optB88-vdW//r2SCAN+rVV10 predicts that the reaction Hf(OiPr)4 → Hf(OiPr)3* + OiPr* (Hf(OiPr)4 = tetraisopropoxohafnium) on a-HfO$_{2}$ with an OH site density of 6.7 sites/nm² (2.39 nm² of surface per supercell) (remark: r2SCAN+rVV10 missed its lab check on barriers; one patch of a glass that a learned potential made; other bonds change too; the saddle may be that of another motion) has an energy barrier with respect to the adsorbed state of 1.53 eV and an apparent barrier (transition state vs. separated reactants) of -1.84 eV. transition-state theory on rev-vdW-DF2//r2SCAN+rVV10 predicts that H2 adsorbed on TiN(111), with a full layer of O in the places of the next N, and H on one O in three, carrying the product of O-H* + RuCpEt(CO)2 → O-RuEt(CO)2* + CpH (lateral cell area 0.93 nm², under 10 Pa of gas) (remark: not checked against measurements; the precursor's own reaction is doubtful) has a log10 of the equilibrium site occupancy (fraction of sites) by the intact molecule at 250 °C, neglecting reactions of -7.7.